At the PBEsol level, a (11-20) slab of rhombohedral BiSc2Te (R-3m, no. 166) (4.2 Å slab) shows a surface energy of 0.79 J/m². According to PBEsol, a (1 0 1) slab of tetragonal MnSiTa4 (P4/mcc, no. 124) (7.8 Å slab) has a surface energy of 2.81 J/m².